Mn2Ge (P63/mmc), -0.5% biaxial strain in the (0001) plane | DFT-PBEsol | net magnetic moment μ 1.3 Bohr magnetons per atom
CrPt2Ni (P4/mmm) | r2SCAN+rVV10 | net magnetic moment μ 1.0 Bohr magnetons per atom